First-principles data

| crystal | space group | theory | result |
|---|---|---|---|
| cubic Gd$_{3}$SiI$_{3}$ | I4$_{1}$32, No. 214 | r2SCAN+rVV10 | modulus of the Gd atomic spin moment with SO coupling 7.10 μ_B; total spin moment (SOC included) 0.27 μB per formula unit |
| triclinic silver zinc tungsten oxide AgZn$_{2}$WO$_{6}$ | P1, No. 1 | r2SCAN | modulus of the Ag atomic spin moment with SO coupling 0.42 μ_B |
| BaCuCmTe3 | Cmcm | r2SCAN+rVV10 | absolute local spin moment on curium including SOC 6.64 μ_B |
| Mn3Cr2Sn(PO4)6 | P1 | r2SCAN+U | modulus of the Cr atomic spin moment with SO coupling 2.49 μ_B |
| KGdMnTe3 | Cmcm | r2SCAN+rVV10 | modulus of the Gd atomic spin moment with SO coupling 7.01 μ_B; modulus of the Mn atomic spin moment with SO coupling 4.25 μ_B |
| trigonal lead iron plutonium oxide PbFePuO$_{6}$ | P-31c, No. 163 | r2SCAN+U | modulus of the Fe atomic spin moment with SO coupling 3.95 μ_B; modulus of the Pu atomic spin moment with SO coupling 1.17 μ_B |
| orthorhombic intermetallic Y$_{3}$Pt | Cmcm, No. 63 | r2SCAN | modulus of the Y atomic spin moment with SO coupling 0.14 μ_B; total spin moment (SOC included) 1.33 μB per formula unit |
| trigonal actinium zinc plutonium oxide AcZnPuO$_{6}$ | P312, No. 149 | r2SCAN | modulus of the Pu atomic spin moment with SO coupling 1.09 μ_B; total spin moment (SOC included) 0.97 μB per formula unit |
| trigonal lead nickel uranium oxide PbNiUO$_{6}$ | P312, No. 149 | r2SCAN+U | modulus of the Ni atomic spin moment with SO coupling 1.67 μ_B |
| SrYPuO6 | P-31c | r2SCAN+U | modulus of the Pu atomic spin moment with SO coupling 1.12 μ_B; total spin moment (SOC included) 0.96 μB per formula unit |
| CrSb2 | Pnnm | r2SCAN | modulus of the Cr atomic spin moment with SO coupling 3.10 μ_B |
| trigonal MnMgTeO$_{6}$ | P-31c, No. 163 | r2SCAN+U | modulus of the Mn atomic spin moment with SO coupling 2.59 μ_B |